DFT results

[HSE06] A15 Nb3Pt (Pm-3n), Pb substituting for Nb, 4.17% Pb: density of states within about 0.4 eV of the Fermi level = 0.714 states/eV per atom
[r2SCAN] zinc-blende InN, Er on the In site, site fraction 1/16 (remark: doubtful: it includes the strain energy of another functional's geometry): substitution energy = -2.44 eV
[HSE06] rhombohedral KNbO3 (R3m): calculated widest gap near the Fermi level = 3.898 eV, calculated gap between filled and empty levels = 3.898 eV
[LDA] (110) ScHfAg4 surface (P4/mmm), 9.9 Å thin film: calculated band gap = 0.00 eV
[r2SCAN] Co3SiGe2 (P-3m1): density of states within about 0.4 eV of the Fermi level = 0.323 states/eV per atom, spin polarisation near the Fermi level = -8.09 %, shear modulus (Hill average) = 57.31 GPa, Young's modulus (Hill average) = 156.5 GPa, largest spin moment on one atom = 0.969 μB, energy of mixing from CoSi and CoGe in the Pm-3m structure = 28.49 meV/atom
[LDA] (001) Ti2NbCN2 surface (I4/mmm), 12.8 Å thin film: calculated band gap = 0.00 eV
[PBEsol] PbCd2Te3 (Pmn2_1), neutral v_Pb, 24-atom host supercell: calculated widest gap near the Fermi level = 0.291 eV, calculated gap between filled and empty levels = 0.000 eV
[HSE06] (0001) AcAt3 surface (P6_3/m), 12.3 Å thin film: calculated band gap = 3.13 eV